Simulation summary

Task: estimate the DFT-PBEsol result for rhodium atoms randomly occupying ruthenium lattice sites in Ru (ruthenium) (P63/mmc) (25.0 per 100 lattice sites).
Answer: shortest Rh–Rh distance 2.62 angstrom, closest Rh···Ru contact 2.60 angstrom and shortest Ru–Ru distance 2.58 angstrom

Q: What does r2SCAN+rVV10 give for an O dangling bond (backed by two Al) with Cl in place of the O near the interface of amorphous Al2O3 on monolayer WSe2 (1.3 Å into the amorphous Al2O3 from interface 1) (remark: one site in one model; the defect moves or rebonds away from this site; includes a wider rearrangement of the stack; not checked against measurements)?
A: The passivation reaction energy (negative if exothermic) exchanging atoms with Cl2 molecules and O2 molecules (Fermi level at mid-gap of monolayer WSe2) is 1.72 eV.

Task: estimate the r2SCAN on HSE06 geometries result for H_i-Cl_O in baddeleyite (zirconium dioxide) (charge -1, spin 1/2, on the O site with 3 Zr at a mean 2.09 Å, about C1 symmetry, nucleus: Zr with 6 O at 2.12 to 2.30 Å and 1 Cl at 2.47 Å, with the most spin) (remark: hardly checked against measurements for such a metal; much of the isotropic part may be the PAW potential's error; the isotropic part is numerically unsure by about 3 MHz; the orbital term is left out, and may be large; the isotropic part lacks core polarization; in a test radical the isotropic part was over 25% off the all-electron value).
Answer: ⁹¹Zr isotropic hyperfine coupling constant 62.2 MHz

Task: estimate the LC-ωPBE-D3(BJ)/SMD//B3LYP-D4 with no outer waters result for the aqueous conversion of [Co(C3H2O4)(OH)(H2O)3] (octahedral, singlet, ligand bound by 2 carboxyl O) to [Co(C3H2O4)(OH)(H2O)4] (octahedral, singlet, ligand bound by 1 carboxyl O) (balanced by liquid water; ligand, in any protonation state: malonate) (remark: not checked against measurements).
Answer: standard Gibbs free energy change at 25 °C 35.0 kJ mol⁻¹

Task: estimate the optB88-vdW//rev-vdW-DF2 result for AlH2(dmap) adsorbed on Ni(111) (dmap: 1-dimethylamino-2-propoxide) (remark: the same calculation in rev-vdW-DF2 missed its lab check on binding energies; some starts fell apart, so it may be short-lived).
Answer: ΔG_ads (harmonic approximation, 200 °C, 10 Pa) -1.02 eV, ΔG_ads (harmonic approximation, 300 °C, 10 Pa) -0.74 eV and ΔG_ads (harmonic approximation, 400 °C, 10 Pa) -0.47 eV

Q: What does hybrid DFT (HSE06) give for the Fe_Hf defect in HfZrO4 (HZO) (P-1) (an ordered alloy) (remark: the carriers may be the host's own; a charge may not be stable; this method missed its lab check)?
A: The highest stable charge state is 3 e.

Task: estimate the DFT-PBEsol result for the band of the antisymmetric Si-C stretch of CH3 bonded to Si (mixed with the Al-O stretch of OH bonded to two Al; rock of CH3 bonded to Si; 2 modes per cell) at the reacting site before the step O-SiMe3* + ZnEt2 → O-ZnEt* + SiMe3Et (earlier: SiMe3(NMe2) binds at O-H and loses NMe2 as HNMe2) on hydroxyl-terminated α-Al2O3(0001) (15.3 μ-OH/nm²) (1.4 nm² cell) (remark: such values missed their lab check in r2SCAN+rVV10).
Answer: intensity-weighted band centre (harmonic) 644 cm^-1

Task: estimate the r2SCAN+rVV10 result for a loss peak (mostly the O-H stretch of hydrogen-bonded OH bonded to Si; the higher in wavenumber of 2 such) in the infrared difference spectrum (after less before, reacting groups only, field normal to the surface, 20 cm-1 line width) of the step Hf-O-H* + ZnEt2 → Hf-O-ZnEt* + C2H6 (earlier: HfCl4 binds at O-H and loses Cl as HCl, then H2O replaces the grafted group's Cl with OH, releasing HCl (three times)) on α-cristobalite SiO2(101) slab bearing 4.9 single silanols (≡Si-OH) per square nanometer of surface (1.6 nm² cell) (remark: such values missed their lab check in r2SCAN+rVV10; the product may have lower forms).
Answer: harmonic frequency 3359 cm^-1

Q: What does rev-vdW-DF2 on r2SCAN+rVV10 geometries give for the reaction Si-O + H2S → Si-SH + H-O of one molecule with one Si-O bond in porous OSG (SiCOH) with CH3/Si = 2/3 (Si27C18O45H54 cell) (at the bond with the lowest transition state found) (remark: barely checked against measurements; the glass is a bond-switching model; probably about 0.2 eV too low, to judge by coupled cluster on molecules)?
A: The E_act with respect to the molecule's most favorable state next to the bond is 1.71 eV.

Task: estimate the r2SCAN+rVV10 result for the band of the rock of CH3 bonded to C (mixed with the twist of CH2 bonded to C and Ga; bend of OH bonded to Ga and Hf; 4 modes per cell) at the reacting site after the step O-H* + GaEt3 → O-GaEt2* + C2H6 on hydroxylated monoclinic HfO2(-111), with 2.3 terminal OH and 2.3 bridging OH per nm² (1.3 nm² cell) (remark: the product may have lower forms).
Answer: relative contribution of the named vibration to the band 43 %

Q: What does DFT (r2SCAN) give for (001) cleavage through a layer of substitutional Ru on Mo sites in MoSi2 (molybdenum disilicide) (I4/mmm) (C11b structure, 2.44 Ru per nm² or 1 per 4 primitive cells of the plane, neutral cell, cut between atomic planes 1.33 Å apart, with Si outermost on both sides)?
A: The unrelaxed separation energy at an opening displacement of 0.25 Å is 0.395 J/m2, the unrelaxed separation energy at an opening displacement of 0.45 Å is 1.021 J/m2, the unrelaxed separation energy at an opening displacement of 0.56 Å is 1.402 J/m2, the unrelaxed separation energy at an opening displacement of 0.65 Å is 1.714 J/m2, the unrelaxed separation energy at an opening displacement of 0.9 Å is 2.527 J/m2 and the unrelaxed separation energy at an opening displacement of 1.4 Å is 3.695 J/m2.

Q: What does r2SCAN+rVV10 give for monoclinic HfO2, space group P21/c, doped with barium (6.25% of cation sites) and containing 3.12% compensating oxygen vacancies (clamped to the polar phase's (001) plane at -2% biaxial strain, in its own lowest orientation, one quasi-random Hf30Ba2O62 cell) (remark: not checked against measurements; the monoclinic phase is strongly distorted)?
A: The min(a_pc, b_pc, c_pc) is 4.913 angstrom, the median of the three pseudocubic lattice parameters is 5.173 angstrom and the longest pseudocubic lattice constant is 5.450 angstrom.

Task: estimate the DD-RSH-CAM result for the C_In defect in indium aluminum phosphide InAl3P4 (P-43m) (an ordered alloy).
Answer: nearest-neighbor C-P distance (charge state +1) 1.98 angstrom, off-centre displacement of the C atom at charge +1 0.04 angstrom, nearest-neighbor C-P distance (charge state 0) 1.90 angstrom, off-centre displacement of the C atom at charge 0 0.46 angstrom, nearest-neighbor C-P distance (charge state -1) 1.84 angstrom and off-centre displacement of the C atom at charge -1 0.88 angstrom

Task: estimate the DFT (r2SCAN) result for C on N's site next to Ge on Al's site in wurtzite AlN (P63mc) (charge -2).
Answer: 3-atom average of the Al net atomic charge (Bader) at 2.5 Å from the defect center 2.38 e, 2-atom average of the N net atomic charge (Bader) at 2.5 Å from the defect center -2.23 e, 2-atom average of the N net atomic charge (Bader) at 3.0 Å from the defect center -2.40 e, Bader charge of one Al atom 3.2 Å from the defect center 2.41 e, 2-atom average of the N net atomic charge (Bader) at 3.3 Å from the defect center -2.42 e and 2-atom average of the Al net atomic charge (Bader) at 3.6 Å from the defect center 2.41 e

Task: estimate the r2SCAN on HSE06 geometries result for the Cl_Si defect in Si (silicon) (charge 0, spin 1/2, about C1 symmetry, nucleus: Si with 4 Si at 2.35 to 2.36 Å, 6.82 Å from the atom with the most spin) (remark: may be spin-contaminated; rough, as it's sensitive to the k-mesh; the isotropic part lacks core polarization).
Answer: ²⁹Si isotropic hf coupling (A_xx + A_yy + A_zz)/3 -41.9 MHz and anisotropic ²⁹Si hyperfine constant b (A∥ = a + 2b) -2.91 MHz

Task: estimate the hybrid DFT (HSE06) result for an As vacancy–N complex in the interface region of Al2O3 on the Ga-terminated (001) surface of GaAs (1.7 Å into the GaAs from interface 1, the upper cation-terminated (001) face of GaAs against Al2O3) (remark: one site in one model; the defect moves or rebonds away from this site; not checked against measurements).
Answer: N binding energy E_b (free-atom reference, positive if bound, E_F at the GaAs CBM) 5.10 eV